Computed values

1. ZrTa₅Ru₆ (001) surface (P2/m, No. 10), slab thickness = 6.8 Å: GGA-PBEsol calculated energy gap 0.0 eV
2. BaRhAl₆ (P4/mmm, No. 123), neutral Rh-on-Al antisite (next to 5 Al), 32-site supercell, all Δμ = 0 relative to the elemental phases: HSE06 (remark: doubtful: it includes the strain energy of another functional's geometry) ΔEf -0.7 eV
3. Au₈AgIn₂ (001) surface (Immm, No. 71), slab thickness = 17.7 Å: HSE06 calculated energy gap 0.0 eV
4. SrSiF (C2/m): HSE06 volume per atom 20 A^3/atom
5. BaMgAsF (P4/nmm, No. 129), Ge-on-As substitution, substitution level 1/8: GGA-PBEsol (remark: doubtful) total spin moment per cell 0.333 μ_B, maximum local spin moment 0.096 μ_B
6. Mn2In3 (P4/m): r²SCAN (remark: not the ground state) magnetic moment 1.6 μ_B/atom
7. CsCrTe₂ (R3m, No. 160): MVS maximum local spin moment 3.551 μ_B
8. TaAlN₂ (112̄0) surface (P3m1, No. 156), slab thickness = 9.3 Å: HSEsol (remark: doubtful: it includes the strain energy of another functional's geometry) surface energy 1.1 J/m2
9. KCuS (001) surface (Pnma, No. 62), slab thickness = 6.2 Å: HISS calculated energy gap 3.3 eV
10. Cd₅ZnSe₄Te₂ (Cm, No. 8), neutral Se vacancy (site 3 of 4), 36-site supercell: HISS+SOC calculated largest spacing between adjacent energy levels near the Fermi level 1.917 eV, calculated HOMO-LUMO energy gap ΔEHL 1.917 eV
11. Sr2FeReO6 (I4/m), Ba substituting for Sr, 1 in 6: r2SCAN+rVV10 (remark: doubtful) density of states N(E) averaged over approximately EF ± 0.4 eV 0.220 states/eV per atom, spin polarisation in the vicinity of the Fermi level -99.44 %, total spin moment per cell 9 μ_B, maximum local spin moment 3.848 μ_B
12. Zr₄FeNi (I422, No. 97), Co-on-Fe substitution, substitution level 1/4: HSE06 substitution energy -1.0 eV
13. La8Sb5Te (I-4), Pb substituting for Sb (site 2 of 2), 1 in 10: HSE06 density of states N(E) averaged over approximately EF ± 0.4 eV 0.795 states/eV per atom
14. La₂Cu₄Zn₃Ga (P4̄m2, No. 115), neutral Zn vacancy (4-fold site), 30-site supercell: HSE06 density of states N(E) averaged over approximately EF ± 0.4 eV 0.543 states/eV per atom
15. Hf₆In₂N (Fm3̄m, No. 225), neutral In vacancy, 36-site supercell, all Δμ = 0 relative to the elemental phases: HSE06 (remark: doubtful: it includes the strain energy of another functional's geometry) ΔEf 4.4 eV
16. Mg₄Ac₄Ge₄IBr₃ (Pm, No. 6): rev-vdW-DF2 (remark: doubtful) me* 0.52 m_0